DFT results

compound	space group	case	method	substitution energy [eV]
KRhTe2	P-3m1	Ir-for-Rh substitution (IrRh), 1 in 9	r2SCAN	0.40